Simulation summary

O loss from adsorbed HCOOH to give CHOH* and O* on Ru(0001) after preadsorption of 1.9 C5H5 per nm², 1.59 nm² cell; rev-vdW-DF2; O–C distance in the transition state, breaking bond 1.86 Å; magnitude of the imaginary frequency at the transition state in the rigid-slab approximation 238 cm-1; Q_ads^TS (Bader, net) -0.75 e; zero-point energy correction to the forward activation energy -0.02 eV